Simulation summary

trigonal CaY11Rh6Pt30 (P-3m1, no. 164)
functional: r2SCAN
formation energy: -0.93 eV atom⁻¹

trigonal Sr3Ga3Ge2NbO14 (P321, no. 150)
functional: PBEsol
formation energy: -2.40 eV atom⁻¹

SrAl2O4 (Pnma)
functional: r2SCAN
formation energy: -3.16 eV atom⁻¹
measured: SrAl2O4 (P21): formation enthalpy = -2338.9 kJ/mol (298 K)

monoclinic Ba5Ta4O14 (C2/m, no. 12)
functional: r2SCAN
formation energy: -3.18 eV atom⁻¹

orthorhombic SrCa2O3 (Immm, no. 71)
functional: r2SCAN
formation energy: -3.11 eV atom⁻¹

monoclinic Na8Ta9N18 (C2/m, no. 12)
functional: r2SCAN
formation energy: -1.06 eV atom⁻¹

triclinic Sn8W8O33 (P1, no. 1)
functional: r2SCAN+U
formation energy: -1.95 eV atom⁻¹

rhombohedral Ti9N10 (R-3m, no. 166)
functional: r2SCAN
formation energy: -1.76 eV atom⁻¹

rhombohedral Ba7Ta6O21 (R-3m, no. 166)
functional: r2SCAN
formation energy: -3.27 eV atom⁻¹

tetragonal thallium indium selenide (I-42d, no. 122)
functional: r2SCAN+rVV10
formation energy: -0.59 eV atom⁻¹

LuSc3As4 (Pm-3m)
functional: r2SCAN
formation energy: -1.60 eV atom⁻¹

cubic trihafnium tetranitride (I-43m, no. 217)
functional: r2SCAN
formation energy: -1.76 eV atom⁻¹

monoclinic Co2Ni3Pt9 (P2/m, no. 10)
functional: r2SCAN
formation energy: -0.11 eV atom⁻¹

tetragonal HfZr2Pd3 (P4mm, no. 99)
functional: r2SCAN
formation energy: -0.64 eV atom⁻¹

monoclinic SbTe2 (C2/m, no. 12)
functional: r2SCAN+rVV10
formation energy: -0.08 eV atom⁻¹

orthorhombic La10Zn6O21 (Ima2, no. 46)
functional: r2SCAN+U
formation energy: -3.05 eV atom⁻¹